Calculated properties

Fdd2 Au2O3(110) on F-43m GaAs(100), fit 2 was studied in r²SCAN+rVV10 with HSE06 band edges, where its valence band step from the substrate to the film equals -0.956 eV and its conduction band step from the substrate to the film equals 0.239 eV. Within r²SCAN+rVV10 with HSE06 band edges, Ba₄As₂O (001) [I4/mmm]/Sr₂B₂O₅ (001) [P2₁/c] is found to have a valence band step from the substrate to the film of 3.28 eV and a conduction band step from the substrate to the film of -1.76 eV. MoS₂ (0001) [P6₃/mmc]/Mg₂V₂O₇ (001) [P-1] was studied in r²SCAN+rVV10 with HSE06 band edges, where its valence band step from the substrate to the film equals 2.46 eV and its conduction band step from the substrate to the film equals -0.313 eV. Within r²SCAN+rVV10 with HSE06 band edges, Zn₂SnO₄ (100) [Imma] [spinel (110)]/BP (110) [F-43m] is found to have a valence band step from the substrate to the film of -2.25 eV and a conduction band step from the substrate to the film of -1.39 eV.